Computed values

PBEsol run on pristine Mo(110), band of the wag of H bonded to Mo and Si (the lower in wavenumber of 2 such; one mode per cell) at the reacting site before the step SiH2Cl* → SiH2* + Cl* (earlier: SiH2Cl2 dissociates at its bond to Cl), 1.1 nm² cell (remark: such values missed their lab check in r2SCAN+rVV10) finished: harmonic wavenumber = 362 cm^-1
PBEsol at r2SCAN's lattice run on zincblende GaAs (space group F-43m), nitrogen interstitial (N(i)), charge 0, C2v symmetry, local vibrational mode: the highest of 3, mainly a stretch of As-N finished: harmonic frequency calculated in the 64-atom host supercell with one k-point = 746 cm^-1
HSE06-D3(BJ) run on α-cristobalite SiO2(101) with 4.9 single silanols per nm², band of the Si-O stretch of OH bonded to Si (mixed with the bend of OH bonded to Si; motion of the slab's own bonds; 5 modes per cell) at the reacting site before the step O-SiMe3* + SiCl4 → O-SiCl3* + SiMe3Cl (earlier: SiMe3(NMe2) binds at O-H and loses NMe2 as HNMe2), 1.6 nm² cell (remark: such values missed their lab check in r2SCAN+rVV10) finished: intensity-weighted mean harmonic frequency = 924 cm^-1
rev-vdW-DF2 run on amorphous InGaZnO4 surface model (OH coverage = 6.9 nm⁻²), band of the bend of OH bonded to Ga and In (the lower in wavenumber of 2 such; one mode per cell) at the reacting site after the step O-H* + O-MoO2Cl* → (O)2MoO2* + HCl (earlier: MoO2Cl2 binds at O-H and loses Cl as HCl), 1.2 nm² cell (remark: such values missed their lab check in r2SCAN+rVV10; one small patch, and a learned potential made the glass; the product may have lower forms) finished: harmonic wavenumber = 741 cm^-1
r2SCAN+rVV10 run on otherwise adsorbate-free Si(001)(2×1), band of the Si-Cl stretch of Cl bonded to Si (one mode per cell) at the reacting site before the step Cl* + H* → HCl(g) (at neighbouring atoms of two dimers in one row (Si-Cl and C-H)), 2.4 nm² cell finished: harmonic wavenumber = 503 cm^-1, harmonic vibrational frequency upon H-to-D isotopic substitution = 503 cm^-1
PBEsol at r2SCAN's lattice run on wurtzite GaN, defect pair of manganese replacing gallium and boron replacing gallium (Mn(Ga)–B(Ga)), charge +2, Cs symmetry, local vibrational mode: the highest of 8 found about its light atoms finished: harmonic wavenumber = 931 cm^-1
PBEsol run on β-Si3N4(0001) with 6.0 NH2 and 6.0 NH per nm², band of the scissor of NH2 bonded to Si (3 modes per cell) at the reacting site before the step N-H* + SiPh(OMe)3 → N-SiPh(OMe)2* + MeOH, 1.5 nm² cell (remark: such values missed their lab check in r2SCAN+rVV10) finished: intensity-weighted mean harmonic frequency = 1442 cm^-1
RPBE at r2SCAN's lattice run on zinc-blende GaP (space group F-43m), N on P's site next to a vacancy of Ga, charge -1, C3v symmetry, local vibrational mode: the 2nd highest of 2, in a phonon gap (remark: its lab check passed, but had no case like this; the cell may be too small) finished: harmonic frequency calculated in the 64-atom host supercell with one k-point = 291 cm^-1
r2SCAN+rVV10 run on bare Ir(111), band of the bend of IrH bonded to 9 Ir (the lower in wavenumber of 2 such; one mode per cell) at the reacting site after the step H2O → OH* + H* (H2O dissociates at a bond to H), 1.0 nm² cell (remark: such values missed their lab check in r2SCAN+rVV10; the product may have lower forms) finished: harmonic wavenumber = 402 cm^-1, harmonic vibrational frequency upon H-to-D isotopic substitution = 286 cm^-1
PBEsol at r2SCAN's lattice run on rhombohedral AlLaO3 (space group R-3c), defect pair of the hydrogen interstitial and strontium replacing lanthanum (H(i)–Sr(La)), charge 0, C1 symmetry, local vibrational mode: the 2nd highest of 3, a bend or wag of H across its bond to O finished: harmonic wavenumber = 1156 cm^-1
rev-vdW-DF2 run on hydroxylated α-Al2O3(0001), with 15.3 bridging OH per nm², band of the Al-O stretch of OH bonded to two Al (mixed with the antisymmetric Si-C stretch of CH3 bonded to Si; 2 modes per cell) at the reacting site before the step O-H* + O-SiMe2(NMe2)* → (O)2SiMe2* + HNMe2 (earlier: SiMe2(NMe2)2 binds at O-H and loses NMe2 as HNMe2), 1.4 nm² cell (remark: such values missed their lab check in r2SCAN+rVV10) finished: intensity-weighted mean harmonic frequency = 648 cm^-1
RPBE run on molybdenite (MoS2) (space group P6_3/mmc), defect pair of the hydrogen interstitial and titanium replacing molybdenum (H(i)–Ti(Mo)), 2H polytype, at the measured lattice, charge -1, Cs symmetry, local vibrational mode: the 3rd highest of 3, a bend or wag of H across its bond to S (remark: the structure may be metastable in r2SCAN) finished: harmonic wavenumber = 501 cm^-1
RPBE at r2SCAN's lattice run on CuAu-type In0.5Ga0.5As, defect pair of the arsenic vacancy and sulfur replacing arsenic (V(As)–S(As)), In and Ga in alternate (001) planes (the real alloy is mostly random), charge 0, C1 symmetry, local vibrational mode: the only one (remark: may lie within the host's longitudinal optical band) finished: harmonic frequency calculated in the 64-atom host supercell with one k-point = 273 cm^-1
r2SCAN+rVV10 run on pristine Ru(0001), band of the C-O stretch of CO bonded to W (mixed with the C-O stretch of CO bonded to Ru; the lower in wavenumber of 2 such; one mode per cell) at the reacting site after the step W(CO)5* → W(CO)4* + CO* (earlier: W(CO)6 dissociates at its bond to CO), 1.0 nm² cell (remark: such values missed their lab check in r2SCAN+rVV10; the product may have lower forms) finished: harmonic wavenumber = 2052 cm^-1
HSE06 at r2SCAN's lattice run on wurtzite AlN (space group P6_3mc), defect pair of silicon replacing aluminum and carbon replacing nitrogen (Si(Al)–C(N)), charge 0, Cs symmetry, local vibrational mode: the only one, shared by the defect's Si and C finished: harmonic wavenumber = 955 cm^-1
r2SCAN run on HfO2 (space group Pca21), N on O's site next to Si on Hf's site, charge -1, at a 4-fold site of O, C1 symmetry, local vibrational mode: the highest of 3 (remark: its lab check passed, but had no case like this; the structure may be metastable in r2SCAN) finished: harmonic wavenumber = 883 cm^-1, ω_harm (defect ²⁸Si → ³⁰Si) = 881 cm^-1, harmonic wavenumber after ¹⁴N → ¹⁵N isotopic substitution at the defect N atom = 875 cm^-1, harmonic wavenumber after ¹⁶O → ¹⁸O isotopic substitution of one oxygen atom 1.68 Å from the defect's silicon = 862 cm^-1
r2SCAN+rVV10 run on clean Si0.5Ge0.5(001)-2×1 slab, band of the Si-Si stretch of SiH2 bonded to two Si (mixed with the Si-Si stretch of SiH3 bonded to Si; one mode per cell) at the reacting site after the step Si2H6(g) → Si2H5* + H* (at the two atoms of one dimer (bare Si and bare Si)), 2.5 nm² cell (remark: the product may have lower forms) finished: harmonic wavenumber = 473 cm^-1, harmonic vibrational frequency upon H-to-D isotopic substitution = 430 cm^-1
HSE06 at r2SCAN's lattice run on HfSiO4 (space group I4_1/amd), defect pair of the oxygen vacancy and aluminum replacing silicon (V(O)–Al(Si)), charge +1, Cs symmetry, local vibrational mode: the highest of 2, in a phonon gap (remark: its lab check passed, but had no case like this) finished: harmonic wavenumber = 848 cm^-1
RPBE at r2SCAN's lattice run on rutile GeO2 (space group P4_2/mnm), defect pair of the oxygen vacancy and nitrogen replacing oxygen (V(O)–N(O)), charge +4, C1 but nearly Cs symmetry, local vibrational mode: the highest of 2, mainly a stretch of O-N (remark: its lab check passed, but had no case like this) finished: harmonic wavenumber = 1188 cm^-1
rev-vdW-DF2 run on clean MgO(100), band of the antisymmetric deformation of CH3 bonded to N (mixed with the antisymmetric deformation of CH3 bonded to Si; 4 modes per cell) at the reacting site after the step SiMe3(NMe2) → SiMe3* + NMe2*, 1.4 nm² cell (remark: such values missed their lab check in r2SCAN+rVV10; the product may have lower forms) finished: intensity-weighted mean harmonic frequency = 1446 cm^-1
r2SCAN run on c-In2O3, defect pair of silicon replacing indium and magnesium replacing indium (Si(In)–Mg(In)), charge 0, C1 symmetry, local vibrational mode: the highest of 6 found about its light atoms, mainly a stretch of O-Si (remark: its lab check passed, but had no case like this; the structure may be metastable in r2SCAN; further local modes may be missing) finished: harmonic wavenumber = 798 cm^-1, ω_harm (defect ²⁸Si → ³⁰Si) = 785 cm^-1, harmonic wavenumber after ¹⁶O → ¹⁸O isotopic substitution of one oxygen atom 1.67 Å from the defect's silicon = 785 cm^-1
RPBE at r2SCAN's lattice run on 3C-SiC (space group F-43m), defect pair of a carbon antisite on the silicon site and boron replacing silicon (C(Si)–B(Si)), 3C polytype, charge 0, Cs symmetry, local vibrational mode: the 3rd highest of 6, mostly of atoms other than the defect's C and B, in a phonon gap (remark: its lab check passed, but had no case like this) finished: harmonic wavenumber = 703 cm^-1